DFT results

Within r2SCAN+rVV10, a surface Ga atom (bonded to 3 N, and to S of the adsorbate; 1.8 Å below the adsorbate-free surface's top heavy atom) beside the adsorbed product of the step NH2* + H2S → SH* + NH3 on GaN(10-10), with one NH2 on each top Ga and one H on each top N (coverage 1.01 per nm²) (remark: the product may have lower forms) is found to have a shortest Ga–N bond length of 1.94 Å, a maximum Ga–N bond length of 1.95 Å and a substrate–adsorbate bond distance d(Ga–S) of 2.26 Å.